Formula; Space group; System; Functional; Computed smallest direct gap [eV]
Cd3Mg3Se2Te4; #156; +0.5% equibiaxial strain in (0001); GLLB-SC; 2.017
AlGa3PAs3; #25; +1.5% equibiaxial strain in (001); HSE06 hybrid DFT; 1.699